Computed values

reaction Ru(dmbd)* + O* → Ru* + CH3C(CH2)C(CH3)CH2O* on Ru(10-15), dmbd: 2,3-dimethylbutadiene | RPBE//rev-vdW-DF2 (remark: the saddle is only one stage's, and another may be higher; DFT didn't follow the whole path) | barrier height from the separately adsorbed reactants 2.37 eV
the reaction CHCHC(C)O* + O* → CCHC(C)O* + OH* on Mo(321) | rev-vdW-DF2 (remark: this method missed its lab check) | barrier height from the separately adsorbed reactants 1.26 eV